Compound	System	Theory	Remark	Electron affinity (EA) [eV]
GeSSe	two-dimensional structure	r²SCAN	doubtful	5.9
ordered HfSe0.75S1.25	two-dimensional structure, both in-plane lattice constants changed by -2.4%	RPBE	-	5.1
ReVS4	two-dimensional structure, uniaxially strained by +3% along a shortest lattice vector	HSE	-	4.6
TlI (thallium iodide)	two-dimensional structure, both in-plane lattice constants changed by +4.5%	r²SCAN	-	2.5
GaS (gallium(II) sulfide)	two-dimensional structure	GGA-PBE	doubtful	3.8
In2SeS	sheet, +3% biaxial strain in its plane	GGA-PBEsol	doubtful	4.8
SnO	sheet	r²SCAN	-	2.3
MoS2 (molybdenum disulfide)	two-dimensional structure	HSEsol	-	4.2
ordered W0.5Mo0.5S2	two-dimensional structure	GGA-PBE	-	4.1
WSTe	sheet	rev-vdW-DF2	doubtful	4.6
ScBi2SbTe6	two-dimensional structure	GGA-PBE	doubtful	4.1
ZrS2 (zirconium disulfide)	two-dimensional structure	GGA-PBEsol	-	5.9
ordered GeSe0.5Te0.5	two-dimensional structure	r²SCAN+rVV10	-	3.6
MoTe2 (molybdenum ditelluride)	two-dimensional structure, both in-plane lattice constants changed by +2.4%	HSE	-	4.0
PtAsF	two-dimensional structure, uniaxially strained in-plane by +0.75%, normal to a shortest lattice vector	GGA-PBEsol	doubtful	4.2
WS2	sheet	PBE0@PBE	-	3.3
In3Se2S	two-dimensional structure	GGA-PBE	-	4.6
SnI2 (tin(II) iodide)	two-dimensional structure	GGA-PBEsol	-	3.9
InSbSTe2	sheet	PW91	doubtful	5.3
GeS (germanium monosulfide)	two-dimensional structure	GGA-PBEsol	doubtful: it relaxed to a cell whose proportions differ from the given one's by over 8%	3.3
PtSe2 (platinum diselenide)	two-dimensional structure	HSEsol	-	4.3
ordered GeS1.5Se0.5	two-dimensional structure	GGA-PBE	doubtful	5.7
Hf2SSe2Te	sheet	GGA-PBE	doubtful	5.1
SnS2	sheet, +4% biaxial strain in its plane	GGA-PBEsol	-	5.4